{"compound": "rhodium", "space_group": "Fm3̄m", "system": "cleavage fracture along a (111) sheet of C_i defects, C coverage 4.0 atoms nm⁻² or 1 per 4 primitive 1×1 cells, no net cell charge, cleavage through a 2.19 Å interlayer gap", "method": "r²SCAN+rVV10 on r²SCAN geometries", "remark": "not checked against measurements; r2SCAN probably overstates the clean faces' magnetism", "change in relaxed ideal work of fracture per C atom (energy at the new surface minus that in the bulk, negative if embrittling) [eV]": -0.74, "relative change in relaxed work of separation with respect to the pure crystal [%]": -9.0, "ideal work of separation to form two relaxed surfaces [J/m^2]": 4.84}
{"compound": "MoSi2", "space_group": "I4/mmm", "system": "cleavage through a sheet of interstitial C in the (001) plane, C11b structure, 2.44 C per nm² or 1 per 4 primitive cells of the plane, neutral cell, cut between atomic planes 1.33 Å apart, with Si outermost on both sides", "method": "r²SCAN+rVV10 on r²SCAN geometries", "remark": "not checked against measurements", "change in relaxed ideal work of fracture per C atom (energy at the new surface minus that in the bulk, negative if embrittling) [eV]": -3.92, "relative change in relaxed work of separation with respect to the pure crystal [%]": -28.0, "ideal work of separation to form two relaxed surfaces [J/m^2]": 3.94}